First-principles data

transition-state theory on r²SCAN+rVV10 run on Cl-passivated Si(100)-2×1 with each dimer atom bonded to one Cl, reaction PH3 → PH2* + H* (opening one of the surface's Si-Si bonds), 1.18 nm² cell, gas at 10 Pa (remark: this method missed its lab check on sticking probabilities; the product can fall back, so it assumes a further step that takes 1 s; with estimated vibrations) finished: log10(r_net / s⁻¹) per site at 150 °C, competing reactions neglected = -19.1, log10(r_net / s⁻¹) per site at 250 °C, competing reactions neglected = -17.3, log10(r_net / s⁻¹) per site at 350 °C, competing reactions neglected = -16.6, log10(r_net / s⁻¹) per site at 450 °C, competing reactions neglected = -16.1
r²SCAN+rVV10 run on amorphous Al2O3 with 7.2 OH per nm², tetrakis(dimethylamido)zirconium adsorbed, 1.11 nm² cell (remark: crowded by its periodic images; includes a surface proton's move; one patch of a glass that a learned potential made; the slab has a lower form) finished: dipole moment change per cell upon adsorption (positive end outward = positive) = 0.12 e Å, adsorption-energy ZPE correction = 0.21 eV, harmonic adsorption entropy at 250 °C and 1 bar = -305 J/(mol K)
r²SCAN ΔSCF on r²SCAN+rVV10 geometries run on distorted cubic TaN(100) without adsorbates, surface Ta atom (bonded to H and 5 N; 0.5 Å below the adsorbate-free surface's top heavy atom; one of 3 alike) beside reacted trisilylamine (split into SiH2 (on N and Ta), 3 × H (on Ta) and H4NSi2 (on N and Ta)), coverage 0.65 per nm² (remark: its lab check passed, but had no case like this; the thin slab distorts; the surface is metastable, as it has a lower form; the slab is probably too thin, so it may be 0.4 eV off; its calibration, in a metal, may not carry over; other products may be lower) finished: BE(Ta 4f7/2) relative to the Fermi edge with single-line experimental calibration = 23.67 eV
DD-PBE0 on HSE06 geometries run on quartz (silica) (P3221, No. 154), Ge_{Si}-F_{O} pair, charge 0, spin 1/2, about C1 symmetry, nucleus: Ge with 3 O at 1.75 to 1.77 Å, part of the defect and with the most spin (remark: the isotropic part lacks core polarization) finished: isotropic ⁷³Ge hyperfine constant = -734 MHz, anisotropic ⁷³Ge hyperfine coupling constant b (A∥ = a + 2b) = -23.5 MHz
HSE06+rVV10 on r²SCAN+rVV10 geometries run on one rhenium atom on an unsupported, defect-free monolayer of 1T-HfS2 (remark: not checked against measurements) finished: energy barrier for passing through the monolayer from the landing site = 1.95 eV
detailed balance with unit sticking on r²SCAN+rVV10//rev-vdW-DF2 run on CH3F adsorbed on CsCl-type RuSi(110) with Ru/Si termination (remark: the same calculation in rev-vdW-DF2 missed its lab check on binding energies) finished: log10 of the rate constant for desorption in s⁻¹ at 200 °C = 11.5, log10 of the rate constant for desorption in s⁻¹ at 300 °C = 11.8, log10 of the rate constant for desorption in s⁻¹ at 400 °C = 12.1
PBEsol ΔSCF on r²SCAN+rVV10 geometries run on Si-terminated bare CoSi2(111) surface (outermost trilayer Si-Co-Si), Si atom (in SiH3; bonded to 3 H, and to Co of the surface) of reacted Si2H6 (split into SiH3 (on Co) and SiH3 (on Co and Si)), coverage 0.91 per nm² (remark: its lab check passed, but had no case like this; other products may be lower) finished: BE(Si 2p3/2) relative to the Fermi edge with single-line experimental calibration = 99.36 eV, silicon 2p3/2 core-electron binding energy shift (ΔCEBE) from the same level in the substrate = -0.22 eV
rev-vdW-DF2//r²SCAN+rVV10 run on bare Ru(10-10) following oxygen adsorption, 26.2 × 10¹⁴ cm⁻² O added, 0.92 nm² cell (remark: a rebuilt layer, which a real surface needn't reach; r2SCAN+rVV10 missed its lab check on level shifts; r2SCAN+rVV10's magnetism here may be an artefact) finished: vacuum level relative to the Fermi level = 5.79 eV, work function change relative to the unmodified surface = 0.78 eV
ωB97X-D3(BJ) run on gaseous Ru(acac)2(CO)2, name: bis(acetylacetonato)dicarbonylruthenium finished: Hirshfeld charge q(Ru) = 0.45 e, Hirshfeld charge on each acetylacetonato ligand = -0.23 e, Hirshfeld charge q(CO) of each carbonyl ligand = 0.00 e
ωB97M-V//ωB97X-D3(BJ) run on removal of one fluorine atom from an isolated C2HF molecule to leave C2H, parent molecule: fluoroacetylene (remark: not checked against measurements) finished: bond dissociation energy at 0 K = 5.75 eV
LAK + defect scattering theory run on zirconium trialuminide (I4/mmm, No. 139), Mg_{Al} defect, the 4d Al site, D023 structure (remark: not checked against measurements) finished: isotropic average of the dilute-limit defect resistivity per at.% = 2.55 μΩ cm per at.%
DFT (r2SCAN) run on amorphous oxide with a metal composition of In:Ga:Zn = 4:2:3, O atom (bonded to 1 Ga and 3 Zn; 3.51 Å from the defect) at interstitial H (charge -1; as a hydroxyl; nearest metals Zn at 2.4 Å, Zn at 2.4 Å, Ga at 2.5 Å, Zn at 2.6 Å and Ga at 2.8 Å) (remark: not checked against measurements; a learned potential made the glass; it may ionize in a larger cell; metals trap two of the electrons, and in HSE06 such forms are almost never as stable as charge +1; without the cell's charged background, about 0.2 eV higher per unit of positive charge; with the core hole its sign may differ) finished: O 1s BE shift (initial state only) vs. mean O BE of the defect-free film = 0.26 eV, initial-state contribution to the O 1s binding energy shift, referenced to the same atom with no defect present = -1.15 eV